Computed values

CuPdCa2 (P2_1/m, monoclinic) by r2SCAN meta-GGA -> stiffness coefficient c46 0.2 GPa
UPbBr6 (C2/c, monoclinic) by r²SCAN+rVV10 -> E(VB) − E(VB−1) in the spin channel of the valence-band maximum 0.00 eV, magnitude of the VBM offset between spin channels 1.10 eV
Np2SrCsO7 (P4/mmm, tetragonal) by r2SCAN meta-GGA -> atomic volume 18.1 Å³ per atom
Mo3NaCs2F12 (R-3m, rhombohedral) by r²SCAN+U -> net magnetization 0.50 μB per atom
Ni4La3Ge2 (C2/m, monoclinic) by r2SCAN meta-GGA -> C_abs/V of a small sphere in water (400–700 nm) 20 μm²/μm³, C_abs/V of a small sphere in water (700–1350 nm) 5.0 μm²/μm³
Y8NSe3S3 (R-3m, rhombohedral) by r2SCAN meta-GGA -> ε2^inter(3 eV) 4.2, ε2^inter(5 eV) 5.7
C8H6Cl3NO (Pc, monoclinic) by r²SCAN+rVV10 -> conduction-band density-of-states effective mass 3.3 m_e, effective density of states in the conduction band at 300 K 1.5e+20 cm^-3, energy offset of the second conduction band from the first 0.00 eV, hole effective mass 5.0 m_e, valence band DOS mass 5.8 m_e, effective density of states in the valence band at 300 K 3.5e+20 cm^-3
Ce2RuZn4 (P4/nmm) by r2SCAN meta-GGA -> Ce 5d orbital occupancy per atom 3.0, centroid of the occupied Ce 5d PDOS (EF = 0) -2.58 eV, Ce 4f orbital occupancy per atom 1.2, centroid of the occupied Ce 4f PDOS (EF = 0) -0.88 eV, Ru 4d orbital occupancy per atom 7.5, centroid of the occupied Ru 4d PDOS (EF = 0) -2.50 eV
Sn3Au2Pd (R-3c, rhombohedral) by r2SCAN meta-GGA -> width of the hyperbolic region 0.00 eV, mean ε2 over 800–2500 nm (interband only, no Drude term) 44
Ti3Rb2O7 (P2_1/m, monoclinic) by r²SCAN+SOC -> r2SCAN gap with SOC 3.45 eV
melilite-type MnBa2Si2O7 by r²SCAN+U -> mn* parallel to the (001) plane 0.48 m_e, me* along c 0.58 m_e
C15H8OCl4 (P1, triclinic) by r²SCAN+rVV10 shifted to the HSE06 gap -> calculated offset of the absorption onset above the band gap 0.10 eV, photon energy at which the direct absorption coefficient reaches 10 μm⁻¹ 3.09 eV, optical absorption coefficient for vertical transitions at a wavelength of 589 nm 0.00 per μm, η_max of an ideal 0.5 μm thick solar cell (direct transitions only) 3.4 %
Mo3V5 (P4/mmm, tetragonal) by r2SCAN meta-GGA -> plasma frequency 6.59 eV, √⟨v_F²⟩ 4.65 ×10⁵ m/s, ρ0λ product 5.94 ×10⁻¹⁶ Ω m², minimum plasma frequency 5.59 eV, largest principal plasma frequency 7.04 eV, product of bulk resistivity and mean free path (ρ0λ) along the optimal axis 5.08 ×10⁻¹⁶ Ω m²
GaInAg2 (R-3m, rhombohedral) by r2SCAN meta-GGA -> Ag 4d orbital occupancy per atom 9.8, centroid of the occupied Ag 4d PDOS (EF = 0) -5.15 eV, In 5s orbital occupancy per atom 1.2, centroid of the occupied In 5s PDOS (EF = 0) -5.48 eV, In 5p orbital occupancy per atom 2.2, centroid of the occupied In 5p PDOS (EF = 0) -3.83 eV
Ga2InAg6 (P-1, triclinic) by r2SCAN meta-GGA -> silver 4d density of states at the Fermi energy per eV per silver atom 0.041, indium 5s density of states at the Fermi energy per eV per indium atom 0.078, indium 5p density of states at the Fermi energy per eV per indium atom 0.31, gallium 4s density of states at the Fermi energy per eV per gallium atom 0.081, gallium 4p density of states at the Fermi energy per eV per gallium atom 0.35
LaY3O6 (C2) by r²SCAN+SOC -> spin-orbit-induced spin splitting in the valence band 16 meV, conduction-band spin splitting 0.00 meV
LiAgZnF4 (Imma) by r2SCAN meta-GGA -> Ag 4d orbital occupancy per atom 9.9, occupied Ag 4d band centre relative to the VBM -0.85 eV, Zn 3d orbital occupancy per atom 10, occupied Zn 3d band centre relative to the VBM -4.37 eV, F 2p orbital occupancy per atom 5.8, occupied F 2p band centre relative to the VBM -3.92 eV
NpGd6O12 (R-3, rhombohedral) by r²SCAN+U -> site-projected magnetic moment of Np 1.07 μ_B
V2Zn3O8 (C2/c, monoclinic) by r2SCAN meta-GGA -> atomic volume 12.2 Å³ per atom
In6PdLa (P4/mmm, tetragonal) by r2SCAN meta-GGA -> In 5s orbital occupancy per atom 1.0, centroid of the occupied In 5s PDOS (EF = 0) -6.18 eV, In 5p orbital occupancy per atom 2.1, centroid of the occupied In 5p PDOS (EF = 0) -3.37 eV
TlRbSiSe2S (C2/m, monoclinic) by r²SCAN+rVV10 -> atomic volume 29.8 Å³ per atom
In5PdLa (P4/mmm, tetragonal) by r2SCAN meta-GGA -> width of the hyperbolic region 0.00 eV, mean ε2 over 800–2500 nm (interband only, no Drude term) 34
TlFeBr3 (Pnma) by r²SCAN+U+rVV10 -> EFG tensor eigenvalue Vzz for Tl -3.68 ×10²¹ V/m², asymmetry parameter η of the Tl EFG tensor 0.18, EFG tensor eigenvalue Vzz for Fe 17.4 ×10²¹ V/m², asymmetry parameter η of the Fe EFG tensor 0.08
Pd12RhMn3 (P4/mmm, tetragonal) by r²SCAN+SOC -> magnetic anisotropy energy density 0.31 MJ/m³, MCA energy 0.12 meV per magnetic atom, net spin magnetization 0.86 T
ScAgTlCl5 (C2/c, monoclinic) by r²SCAN+rVV10 -> Tl 6s orbital occupancy per atom 2.0, occupied Tl 6s band centre relative to the VBM -3.18 eV, Tl 6p orbital occupancy per atom 0.7, Ag 4d orbital occupancy per atom 9.9, occupied Ag 4d band centre relative to the VBM -1.71 eV, Sc 3d orbital occupancy per atom 1.5
La4O4Se3 (Amm2) by r2SCAN meta-GGA -> bulk modulus B0 81 GPa
C6H6F4N2O3 (P2_1, monoclinic) by r²SCAN+rVV10 -> energy separation between the two highest valence bands 0.00 eV
Sn4Au4Zr3 (I-42m, tetragonal) by r2SCAN meta-GGA -> mn* parallel to the (001) plane 1.1 m_e, me* along c 0.36 m_e
Bi4PbTe7 (P-3m1, trigonal) by r²SCAN+rVV10 -> average Bader volume of Pb 27.2 Å3, average Bader volume of Bi 27.4 Å3, average Bader volume of Te 40.2 Å3
Zn3Au2Ag2 (C2/m, monoclinic) by r2SCAN meta-GGA -> Fermi-level DOS including spin-orbit effects 0.26 per eV per atom
UCs3S4 (Cmmm, orthorhombic) by r²SCAN+rVV10 -> energy above the convex hull 53 meV per atom, cohesive energy Ec 4.13 eV atom⁻¹, ρ 4.58 g/cm3, ΔEf with SOC -1.564 eV atom⁻¹
WGaInO6 (P-31c, trigonal) by HSE06 hybrid DFT -> calculated electronic band gap 4.09 eV